DFT results

Within PET-MAD-S 1.6 (machine-learned potential), Ga2Te3 (I4_1md, #109) (-1.5% biaxial strain parallel to (001)) is found to have a volume of 34.4 Å³/atom.

K2YO6I (Fm-3m, #225) (+3% biaxial strain in (001), no Poisson relaxation) was studied in DD-PBE0, where its calculated band gap equals 5.14 eV.

Within GW (G0W0 from HSE06), BaSeI (Immm, #71) is found to have a calculated smallest direct gap of 4.083 eV.

Within rVV10, Zr2Sn3S7Se3 (P3m1, #156) (remark: without LO-TO splitting) is found to have a top optical phonon of 325 cm-1.

MgCdSe2 (I-42d, #122) was studied in r2SCAN meta-GGA, where its volume equals 27.5 Å³/atom.

NbOsSb (F-43m, #216) was studied in HSE06 hybrid DFT, where its calculated band gap equals 0.96 eV.

Within GGA-PBEsol, Ge2Sn2SSe3 (Pmm2, #25) (remark: without LO-TO splitting) is found to have a top optical phonon of 195 cm-1.

Within HSE06 hybrid DFT, SrAlSi (P4/nmm, #129) is found to have a calculated band gap of 0.00 eV. When SrAlSi (phase not stated) is measured, the band gap is 0 eV (a metal, no gap).